[r2SCAN+SOC] LiPbWF8 in I-4, No. 82: spin contribution to the magnetization = 0.08 T
[r2SCAN+SOC] V3Cr2Co in P4/mmm, No. 123: spin contribution to the magnetization = 0.06 T
[r2SCAN+SOC] CrFe14Si in Cmmm, No. 65: spin contribution to the magnetization = 2.05 T
[r2SCAN+SOC] CaRh3C in Pm-3m, No. 221: spin contribution to the magnetization = 0.08 T
[r2SCAN+SOC] Fe5Ni5Cu2 in C2/m, No. 12: spin contribution to the magnetization = 1.55 T
[r2SCAN+SOC] Fe3Si in Fm-3m, No. 225: spin contribution to the magnetization = 1.73 T; vs experiment: saturation magnetisation 1.24 T
[r2SCAN+SOC] HfCrRuGa in F-43m: spin contribution to the magnetization = 0.57 T
[r2SCAN+SOC] VCrFe6 in Pm-3, No. 200: spin contribution to the magnetization = 1.32 T
[r2SCAN+SOC] Fe15Co in Pm-3m: spin contribution to the magnetization = 2.57 T
[r2SCAN+SOC] CoZn7 in Fm-3m, No. 225: spin contribution to the magnetization = 0.12 T
[r2SCAN+SOC] L21 Fe2TiGa: spin contribution to the magnetization = 0.80 T
[r2SCAN+SOC] Heusler Rh2MnSn in Fm-3m, No. 225: spin contribution to the magnetization = 0.95 T; vs experiment: saturation moment per atom 0.775 μB (Heusler, 5 K)
[r2SCAN+SOC] NaBaMoF6 in P312, No. 149: spin contribution to the magnetization = 0.22 T
[r2SCAN+SOC] ordered Ta0.5Nb0.5Fe in Fm-3m, No. 225: spin contribution to the magnetization = 0.41 T
[r2SCAN+SOC] V12MnAl3 in Pmmm, No. 47: spin contribution to the magnetization = 0.20 T
[r2SCAN+SOC] Y2V2Fe15 in R-3m, No. 166: spin contribution to the magnetization = 1.43 T
[r2SCAN+SOC] GdInF6 in Fm-3m, No. 225: spin contribution to the magnetization = 0.52 T
[r2SCAN+SOC] CrMnRhGe in F-43m, No. 216: spin contribution to the magnetization = 0.34 T
[r2SCAN+SOC] V5Fe4Co in P4/mmm, No. 123: spin contribution to the magnetization = 0.07 T
[r2SCAN+SOC] FeRh2Zn in P4/mmm, No. 123: spin contribution to the magnetization = 1.01 T
[r2SCAN+SOC] ScTaCo4 in F-43m, No. 216: spin contribution to the magnetization = 0.63 T
[r2SCAN+SOC] Fe10Al6B in P-31m, No. 162: spin contribution to the magnetization = 1.30 T
[r2SCAN+SOC] LaFe5Ga7 in Imm2: spin contribution to the magnetization = 0.71 T
[r2SCAN+SOC] YNi4Cd in F-43m, No. 216: spin contribution to the magnetization = 0.10 T